PET-OMat-S (machine-learned potential) predicts that a neutral Pt-on-Ni antisite in PtNi2 [P-3m1] (27-atom cell, Pt-rich) has a ΔEf of -0.2 eV.
DFT-PBEsol predicts that a neutral oxygen vacancy defect (VO) (next to 1 Ge) in HfZrTiGeO8 [I-4] (24-atom cell, from the pure elements) has a ΔEf of 4.0 eV.
PET-OMat-S (machine-learned potential) predicts that a neutral tellurium vacancy defect (VTe) in TaSTe [I-4m2] (24-atom cell, from the pure elements) has a ΔEf of 1.3 eV.
DFT-PBEsol gives a neutral cadmium vacancy defect (VCd) in cadmium telluride [P3m1] (36-atom cell, Cd-rich) a ΔEf of 2.5 eV.
DFT-PBE predicts that a neutral vanadium antisite on the silicon site (site 1 of 2) in InSi2VO8 [I-4m2] (36-atom cell, from the pure elements) has a ΔEf of 0.1 eV.
DFT-r2SCAN gives a neutral Sr vacancy (site 2 of 2) in Sr3CuFe2O6 [P4/mmm] (48-atom cell, from the pure elements) (remark: doubtful: it includes the strain energy of another functional's geometry) a ΔEf of 5.2 eV.
MACE-MPA-0 (machine-learned potential) predicts that a neutral Ag vacancy (next to 8 Ag and 4 Sb) in Ag9InSnSb [P4mm] (24-atom cell, from the pure elements) has a ΔEf of 0.4 eV.
SevenNet-l3i5 (machine-learned potential) gives a neutral oxygen vacancy defect (VO) (next to 2 Al and 1 Si) in Ga2Al2SiO8 [C2/m] (26-atom cell, from the pure elements) a ΔEf of 6.9 eV.